{"formula": "BaSr₃Ir₂", "sg": "C2/m", "xc": "r2SCAN+rVV10", "plasma frequency [eV]": 1.70, "rms Fermi velocity [×10⁵ m/s]": 2.56, "resistivity times mean free path [×10⁻¹⁶ Ω m²]": 46.7, "lowest plasma frequency [eV]": 1.38, "highest plasma frequency [eV]": 2.02, "resistivity times mean free path along best axis [×10⁻¹⁶ Ω m²]": 33.6}
{"formula": "ZnIrCl₆", "sg": "C2", "xc": "r2SCAN+rVV10", "plasma frequency [eV]": 1.07, "rms Fermi velocity [×10⁵ m/s]": 1.29, "resistivity times mean free path [×10⁻¹⁶ Ω m²]": 59.8, "lowest plasma frequency [eV]": 0.94, "highest plasma frequency [eV]": 1.17, "resistivity times mean free path along best axis [×10⁻¹⁶ Ω m²]": 52.3}
{"formula": "Ca2GaSi", "sg": "Amm2", "xc": "DFT (r2SCAN)", "plasma frequency [eV]": 2.62, "rms Fermi velocity [×10⁵ m/s]": 4.81, "resistivity times mean free path [×10⁻¹⁶ Ω m²]": 36.1, "lowest plasma frequency [eV]": 1.39, "highest plasma frequency [eV]": 3.90, "resistivity times mean free path along best axis [×10⁻¹⁶ Ω m²]": 17.0}
{"formula": "Pd₄SiAs", "sg": "Pnma", "xc": "DFT (r2SCAN)", "plasma frequency [eV]": 3.37, "rms Fermi velocity [×10⁵ m/s]": 4.26, "resistivity times mean free path [×10⁻¹⁶ Ω m²]": 21.1, "lowest plasma frequency [eV]": 3.01, "highest plasma frequency [eV]": 3.56, "resistivity times mean free path along best axis [×10⁻¹⁶ Ω m²]": 18.6}
{"formula": "Sr₂YAu₂", "sg": "P4/mbm", "xc": "DFT (r2SCAN)", "plasma frequency [eV]": 2.60, "rms Fermi velocity [×10⁵ m/s]": 3.39, "resistivity times mean free path [×10⁻¹⁶ Ω m²]": 26.1, "lowest plasma frequency [eV]": 2.48, "highest plasma frequency [eV]": 2.66, "resistivity times mean free path along best axis [×10⁻¹⁶ Ω m²]": 24.7}
{"formula": "LaRhPtSn2", "sg": "P4/nmm", "xc": "DFT (r2SCAN)", "plasma frequency [eV]": 3.61, "rms Fermi velocity [×10⁵ m/s]": 5.02, "resistivity times mean free path [×10⁻¹⁶ Ω m²]": 19.6, "lowest plasma frequency [eV]": 1.84, "highest plasma frequency [eV]": 4.23, "resistivity times mean free path along best axis [×10⁻¹⁶ Ω m²]": 14.3}
{"formula": "Ba₂Sn₂As₂P", "sg": "C2/m", "xc": "r2SCAN+rVV10", "plasma frequency [eV]": 2.05, "rms Fermi velocity [×10⁵ m/s]": 5.35, "resistivity times mean free path [×10⁻¹⁶ Ω m²]": 67.2, "lowest plasma frequency [eV]": 1.05, "highest plasma frequency [eV]": 2.89, "resistivity times mean free path along best axis [×10⁻¹⁶ Ω m²]": 34.7}
{"formula": "Ti6RuTe2", "sg": "P-62m", "xc": "DFT (r2SCAN)", "plasma frequency [eV]": 3.14, "rms Fermi velocity [×10⁵ m/s]": 2.83, "resistivity times mean free path [×10⁻¹⁶ Ω m²]": 14.9, "lowest plasma frequency [eV]": 1.89, "highest plasma frequency [eV]": 4.73, "resistivity times mean free path along best axis [×10⁻¹⁶ Ω m²]": 6.80}
{"formula": "Y₅Mg₄Ru₄", "sg": "I4/m", "xc": "DFT (r2SCAN)", "plasma frequency [eV]": 2.78, "rms Fermi velocity [×10⁵ m/s]": 4.01, "resistivity times mean free path [×10⁻¹⁶ Ω m²]": 26.2, "lowest plasma frequency [eV]": 2.51, "highest plasma frequency [eV]": 3.25, "resistivity times mean free path along best axis [×10⁻¹⁶ Ω m²]": 19.8}
{"formula": "TiNbFe4", "sg": "F-43m", "xc": "DFT (r2SCAN)", "plasma frequency [eV]": 3.52, "rms Fermi velocity [×10⁵ m/s]": 2.75, "resistivity times mean free path [×10⁻¹⁶ Ω m²]": 11.5, "spin polarisation of current [%]": -5}
{"formula": "PdNb₄Se₈", "sg": "P6₃/mmc", "xc": "DFT (r2SCAN)", "plasma frequency [eV]": 1.85, "rms Fermi velocity [×10⁵ m/s]": 1.99, "resistivity times mean free path [×10⁻¹⁶ Ω m²]": 30.1, "lowest plasma frequency [eV]": 1.79, "highest plasma frequency [eV]": 1.95, "resistivity times mean free path along best axis [×10⁻¹⁶ Ω m²]": 28.3}
{"formula": "Mg3Zn3Al8", "sg": "Immm", "xc": "DFT (r2SCAN)", "plasma frequency [eV]": 6.40, "rms Fermi velocity [×10⁵ m/s]": 9.51, "resistivity times mean free path [×10⁻¹⁶ Ω m²]": 12.1, "lowest plasma frequency [eV]": 5.76, "highest plasma frequency [eV]": 6.91, "resistivity times mean free path along best axis [×10⁻¹⁶ Ω m²]": 10.4}
{"formula": "Ba₂Rh₃Ir₂B₄", "sg": "Fmmm", "xc": "DFT (r2SCAN)", "plasma frequency [eV]": 3.00, "rms Fermi velocity [×10⁵ m/s]": 3.47, "resistivity times mean free path [×10⁻¹⁶ Ω m²]": 21.4, "lowest plasma frequency [eV]": 2.62, "highest plasma frequency [eV]": 3.25, "resistivity times mean free path along best axis [×10⁻¹⁶ Ω m²]": 18.6}
{"formula": "Sr₂Pt₂Ga₃Sn", "sg": "Cm", "xc": "DFT (r2SCAN)", "plasma frequency [eV]": 4.19, "rms Fermi velocity [×10⁵ m/s]": 6.10, "resistivity times mean free path [×10⁻¹⁶ Ω m²]": 18.2, "lowest plasma frequency [eV]": 3.54, "highest plasma frequency [eV]": 5.13, "resistivity times mean free path along best axis [×10⁻¹⁶ Ω m²]": 13.0}
{"formula": "LaPdAlN", "sg": "P4/nmm", "xc": "DFT (r2SCAN)", "plasma frequency [eV]": 4.42, "rms Fermi velocity [×10⁵ m/s]": 6.32, "resistivity times mean free path [×10⁻¹⁶ Ω m²]": 16.7, "lowest plasma frequency [eV]": 4.41, "highest plasma frequency [eV]": 4.45, "resistivity times mean free path along best axis [×10⁻¹⁶ Ω m²]": 16.0}
{"formula": "ScNiCu₂", "sg": "I4/mmm", "xc": "DFT (r2SCAN)", "plasma frequency [eV]": 4.72, "rms Fermi velocity [×10⁵ m/s]": 5.17, "resistivity times mean free path [×10⁻¹⁶ Ω m²]": 12.7, "lowest plasma frequency [eV]": 3.98, "highest plasma frequency [eV]": 5.04, "resistivity times mean free path along best axis [×10⁻¹⁶ Ω m²]": 11.3}
{"formula": "Ca₂YZn₆", "sg": "P6/mmm", "xc": "DFT (r2SCAN)", "plasma frequency [eV]": 5.12, "rms Fermi velocity [×10⁵ m/s]": 5.73, "resistivity times mean free path [×10⁻¹⁶ Ω m²]": 11.8, "lowest plasma frequency [eV]": 4.63, "highest plasma frequency [eV]": 5.99, "resistivity times mean free path along best axis [×10⁻¹⁶ Ω m²]": 9.99}
{"formula": "Y₂Fe₂Al₂C", "sg": "C2/m", "xc": "DFT (r2SCAN)", "plasma frequency [eV]": 2.38, "rms Fermi velocity [×10⁵ m/s]": 3.08, "resistivity times mean free path [×10⁻¹⁶ Ω m²]": 28.0, "lowest plasma frequency [eV]": 1.15, "highest plasma frequency [eV]": 3.34, "resistivity times mean free path along best axis [×10⁻¹⁶ Ω m²]": 14.8}
{"formula": "La6CoIrIn2", "sg": "I4/mmm", "xc": "DFT (r2SCAN)", "plasma frequency [eV]": 3.08, "rms Fermi velocity [×10⁵ m/s]": 3.46, "resistivity times mean free path [×10⁻¹⁶ Ω m²]": 19.7, "lowest plasma frequency [eV]": 2.71, "highest plasma frequency [eV]": 3.24, "resistivity times mean free path along best axis [×10⁻¹⁶ Ω m²]": 18.0}
{"formula": "ZrVFe", "sg": "Amm2", "xc": "DFT (r2SCAN)", "plasma frequency [eV]": 2.38, "rms Fermi velocity [×10⁵ m/s]": 2.09, "resistivity times mean free path [×10⁻¹⁶ Ω m²]": 20.7, "lowest plasma frequency [eV]": 2.36, "highest plasma frequency [eV]": 2.40, "resistivity times mean free path along best axis [×10⁻¹⁶ Ω m²]": 20.0}
{"formula": "CaYRhPt", "sg": "P4mm", "xc": "DFT (r2SCAN)", "plasma frequency [eV]": 2.64, "rms Fermi velocity [×10⁵ m/s]": 4.34, "resistivity times mean free path [×10⁻¹⁶ Ω m²]": 36.3, "lowest plasma frequency [eV]": 2.13, "highest plasma frequency [eV]": 3.44, "resistivity times mean free path along best axis [×10⁻¹⁶ Ω m²]": 25.2}
{"formula": "ThHfCo2H6", "sg": "R-3m", "xc": "DFT (r2SCAN)", "plasma frequency [eV]": 2.31, "rms Fermi velocity [×10⁵ m/s]": 5.36, "resistivity times mean free path [×10⁻¹⁶ Ω m²]": 50.6, "lowest plasma frequency [eV]": 2.09, "highest plasma frequency [eV]": 2.42, "resistivity times mean free path along best axis [×10⁻¹⁶ Ω m²]": 46.6}
{"formula": "Sc₂Nb₄Sn₃C₃", "sg": "C2/c", "xc": "DFT (r2SCAN)", "plasma frequency [eV]": 3.30, "rms Fermi velocity [×10⁵ m/s]": 3.91, "resistivity times mean free path [×10⁻¹⁶ Ω m²]": 19.7, "lowest plasma frequency [eV]": 2.05, "highest plasma frequency [eV]": 3.78, "resistivity times mean free path along best axis [×10⁻¹⁶ Ω m²]": 15.7}
{"formula": "Sr₅Al₅Si", "sg": "P-6m2", "xc": "DFT (r2SCAN)", "plasma frequency [eV]": 2.51, "rms Fermi velocity [×10⁵ m/s]": 4.39, "resistivity times mean free path [×10⁻¹⁶ Ω m²]": 36.0, "lowest plasma frequency [eV]": 2.39, "highest plasma frequency [eV]": 2.57, "resistivity times mean free path along best axis [×10⁻¹⁶ Ω m²]": 34.0}